Calculated properties

Calculations on RbAgMnO3 (No. 33) with PBE+U yield a formation enthalpy of -1.3 eV per atom.
With PBE+U, we obtain for Na2MnAlF7 (Imma) a formation enthalpy of -3.3 eV per atom.
Calculations on TaNbP2 (No. 174) with DFT-PBEsol yield a formation enthalpy of -0.5 eV per atom.
Calculations on TaMoSn2S8 (No. 25) with DFT-r2SCAN (remark: doubtful: it includes the strain energy of another functional's geometry) yield a formation enthalpy of -0.5 eV per atom.